First-principles data

gas-phase reaction SnF4(OMe2) → SnF4 + Me2O; PBE0-D3(BJ); Sn-O distance to the leaving ligand in the reactant: 2.249 Å; total Wiberg-Mayer bond order to the leaving ligand: 0.29; relaxed force constant of the bond that breaks: 82 N/m; Bader charge on the leaving ligand in the reactant: 0.11 e; electronic dissociation energy to unrelaxed fragments: 126 kJ/mol